At the DFT (r2SCAN) level, SrCdHf₂O₆ (Pmc2₁) shows a volume of 13 Å³/atom.